Simulation summary

Compound	Space group	Case	Theory	Result
Fe4Ni(110) surface	No. 87	film 4.5 angstroms in thickness	DFT-PBE	mean NN distance 2.408 angstrom; distance between the top and bottom atomic planes of the slab 3.455 angstrom; shortest interatomic contact 2.404 angstrom
zirconium monosulfide(110) surface	No. 129	film 7.7 angstroms in thickness	DFT-PBE	mean NN distance 2.530 angstrom; distance between the top and bottom atomic planes of the slab 5.573 angstrom; shortest interatomic contact 2.437 angstrom
Pb2SSe(11-20) surface	No. 156	film 5.0 angstroms in thickness	DFT-PBEsol	mean NN distance 2.731 angstrom; distance between the top and bottom atomic planes of the slab 2.644 angstrom; shortest interatomic contact 2.701 angstrom
TaC	P63mc	(10-10) surface, 14.7 Å film	DFT-PBEsol	mean NN distance 2.044 angstrom; distance between the top and bottom atomic planes of the slab 13.70 angstrom; shortest interatomic contact 1.965 angstrom
Sn2SSe	Pmn21	(100) surface, 8.2 Å film	DFT-PBE	mean NN distance 2.632 angstrom; distance between the top and bottom atomic planes of the slab 6.417 angstrom; shortest interatomic contact 2.513 angstrom
Co2NiSi6(100) surface	No. 71	film 5.7 angstroms in thickness	DFT-PBE	mean NN distance 2.307 angstrom; distance between the top and bottom atomic planes of the slab 3.830 angstrom; shortest interatomic contact 2.294 angstrom
PdCoO2 delafossite(11-20) surface	-	film 7.0 angstroms in thickness	DFT-PBEsol	mean NN distance 1.880 angstrom; distance between the top and bottom atomic planes of the slab 5.592 angstrom; shortest interatomic contact 1.826 angstrom
TiSiN2O(010) surface	No. 9	film 5.8 angstroms in thickness	DFT-PBEsol	mean NN distance 1.687 angstrom; distance between the top and bottom atomic planes of the slab 5.474 angstrom; shortest interatomic contact 1.611 angstrom
YScN2(010) surface	No. 12	film 6.6 angstroms in thickness	DFT-PBEsol	mean NN distance 2.116 angstrom; distance between the top and bottom atomic planes of the slab 4.995 angstrom; shortest interatomic contact 2.042 angstrom
OsRuB4	Pmm2	(110) surface, 12.2 Å film	DFT-PBEsol	mean NN distance 1.909 angstrom; distance between the top and bottom atomic planes of the slab 10.51 angstrom; shortest interatomic contact 1.750 angstrom
sodium yttrium sulfide(11-20) surface	No. 166	film 3.9 angstroms in thickness	DFT-r2SCAN	mean NN distance 2.607 angstrom; distance between the top and bottom atomic planes of the slab 2.152 angstrom; shortest interatomic contact 2.563 angstrom
alpha-NaVO3	C2/c	(001) surface, 8.4 Å film	DFT-PBE	mean NN distance 1.823 angstrom; distance between the top and bottom atomic planes of the slab 6.920 angstrom; shortest interatomic contact 1.626 angstrom
ZrTiO4	P21/m	(010) surface, 3.8 Å film	DFT-r2SCAN	mean NN distance 1.862 angstrom; distance between the top and bottom atomic planes of the slab 2.437 angstrom; shortest interatomic contact 1.804 angstrom
CdZnS2	P3m1	(11-20) surface, 3.9 Å film	DFT-PBEsol	mean NN distance 2.318 angstrom; distance between the top and bottom atomic planes of the slab 2.626 angstrom; shortest interatomic contact 2.235 angstrom
manganese aluminum germanide	-	(001) slab, thickness ~12 Å, In replacing the outermost Al atoms	DFT-PBEsol	mean NN distance 2.559 angstrom; thickness t measured between outermost atomic centres 11.25 angstrom; nearest-neighbour distance from a substitution site to the rest of the slab 2.987 angstrom
CuZnS2	P3m1	(11-20) surface, 5.6 Å film	DFT-PBE	mean NN distance 2.232 angstrom; distance between the top and bottom atomic planes of the slab 4.129 angstrom; shortest interatomic contact 2.142 angstrom